Within B3LYP, Nb2MoO8 [Cmm2] (on the lattice of V2MoO8) is found to have a theoretical band gap of 3.09 eV.
CGaTi₂ [R3m] (+2% uniaxial strain along [1-100], other dimensions held) was studied in DFT-HSE06, where its theoretical band gap equals 0.00 eV.
Within HSE12, Al₅N₃O₃ [Pmm2] is found to have a theoretical band gap of 5.50 eV.
C6H6N2O2Te [P-1] (+1% biaxial strain in the (001) plane) was studied in DD-r²SCANH, where its theoretical band gap equals 4.22 eV.
As₄B₃Bi₂Ga₃ [P3m1] was studied in DFT-HSE06, where its theoretical band gap equals 0.00 eV.
La₂S₇Zr₂ [Fd3̄m] was studied in CAM-B3LYP, where its theoretical band gap equals 5.05 eV.
Within DFT-HSE06, Cu₇Sn₃ [C2/m] (on the lattice of Ni7Sn3) is found to have a theoretical band gap of 0.00 eV.
Within DFT-r2SCAN, Rh₆W₇ [R3̄m] is found to have a theoretical band gap of 0.00 eV.